Simulation summary

Crystal  Case  Theory  Remark  Result
antiparallel bilayer of PtSe2 on HfS2 midway between AbC AcB and AbC BaC stacking  sites lettered from the bottom, anions in capitals, strained to a common lattice  rev-vdW-DF2  not checked against measurements; sensitive to the choice of valence shells  energy relative to AbC AcB stacking 21.07 meV per unit cell; interlayer spacing between the facing atomic planes 3.144 Å
AbC CbA-stacked bilayer SnSe2 with antiparallel layer orientation  at -2% biaxial strain, sites lettered from the bottom, anions in capitals  optB86b-vdW  not checked against measurements; sensitive to the choice of valence shells  energy relative to AbC AcB stacking 93.99 meV per unit cell; interlayer spacing between the facing atomic planes 3.784 Å
AbC BaC structure of the antiparallel (AP) bilayer with PtS2 above HfS2  sites lettered from the bottom, anions in capitals, strained to a common lattice  optB86b-vdW  not checked against measurements; sensitive to the choice of valence shells  energy relative to AbC AcB stacking 9.69 meV per unit cell; interlayer spacing between the facing atomic planes 2.976 Å
an antiparallel bilayer of PtS2 midway between AbC AcB and AbC BaC stacking  at +2% biaxial strain, sites lettered from the bottom, anions in capitals  rev-vdW-DF2  not checked against measurements; sensitive to the choice of valence shells  energy relative to AbC AcB stacking 27.53 meV per unit cell; interlayer spacing between the facing atomic planes 2.881 Å
antiparallel 2L ZrSe2 at the AbC AcB → AbC BaC sliding midpoint  at +4% biaxial strain, sites lettered from the bottom, anions in capitals  r2SCAN+rVV10  not checked against measurements  energy relative to AbC AcB stacking 14.18 meV per unit cell; interlayer spacing between the facing atomic planes 3.262 Å
antiparallel bilayer of HfS2 on ZrS2 midway between AbC AcB and AbC BaC stacking  sites lettered from the bottom, anions in capitals, strained to a common lattice  DFT-LDA  not checked against measurements  energy relative to AbC AcB stacking 12.39 meV per unit cell; interlayer spacing between the facing atomic planes 2.953 Å; electrostatic potential step (vacuum above minus below) 32.3 mV
antiparallel bilayer of HfSe2 on ZrSe2 midway between AbC AcB and AbC BaC stacking  sites lettered from the bottom, anions in capitals, strained to a common lattice  HSE06-D3(BJ) on r2SCAN+rVV10 geometries  not checked against measurements; sensitive to the layer spacing, which this method didn't relax  energy relative to AbC AcB stacking 22.98 meV per unit cell
antiparallel bilayer of PtSe2 on HfSe2 in AbC CbA stacking  sites lettered from the bottom, anions in capitals, strained to a common lattice  rev-vdW-DF2  not checked against measurements; sensitive to the choice of valence shells  energy relative to AbC AcB stacking 87.60 meV per unit cell; interlayer spacing between the facing atomic planes 3.647 Å
antiparallel bilayer of HfS2 with its upper layer shifted 5/12 of the cell's long diagonal from AbC CbA stacking  at +4% biaxial strain, sites lettered from the bottom, anions in capitals, AbC AcB is at 1/3  r2SCAN+rVV10  not checked against measurements  energy relative to AbC AcB stacking 7.41 meV per unit cell; interlayer spacing between the facing atomic planes 3.149 Å; electrostatic potential step (vacuum above minus below) -1.1 mV
antiparallel bilayer of HfSe2 with its upper layer shifted 1/6 of the cell's long diagonal from AbC CbA stacking  at +2% biaxial strain, sites lettered from the bottom, anions in capitals, AbC AcB is at 1/3  r2SCAN+rVV10  not checked against measurements  energy relative to AbC AcB stacking 42.07 meV per unit cell; interlayer spacing between the facing atomic planes 3.506 Å; electrostatic potential step (vacuum above minus below) 10.9 mV
an antiparallel bilayer of PtSe2 on SnS2 in AbC BaC stacking  sites lettered from the bottom, anions in capitals, strained to a common lattice  optB86b-vdW  not checked against measurements; sensitive to the choice of valence shells  energy relative to AbC AcB stacking 11.78 meV per unit cell; interlayer spacing between the facing atomic planes 2.953 Å